Calculated properties

IrP<sub>3</sub>O<sub>9</sub> (P-1), vacancy on the O sublattice (V<sub>O</sub>), atomic position 2i: 0.33, 0.88, 0.07 | DD-RSH-CAM (remark: further charges may be stable) | (0/-) acceptor level above the valence band 5.17 eV | (0/-) acceptor level below the conduction band 2.21 eV | (-/2-) double acceptor level above the valence band 7.13 eV | (-/2-) double acceptor level below the conduction band 0.24 eV
Zn<sub>2</sub>Sn<sub>2</sub>AsP<sub>3</sub> (C2), Sn-on-Zn antisite defect (Sn<sub>Zn</sub>) | r2SCAN with HSE06 band edges | (2+/+) double donor level above the valence band 1.21 eV | (2+/+) double donor level below the conduction band 0.18 eV | (+/0) donor level above the valence band 1.22 eV | (+/0) donor level below the conduction band 0.17 eV
ZrSnF6 (P2/c), interstitial H | DD-RSH-CAM (remark: further charges may be stable) | (+/-) transition level above the valence band 4.10 eV | (+/-) transition level below the conduction band 2.48 eV
KScO2 (R-3m), Mg on Sc's site | r2SCAN with HSE06 band edges (remark: further charges may be stable) | (0/-) acceptor level above the valence band 1.05 eV | (0/-) acceptor level below the conduction band 4.31 eV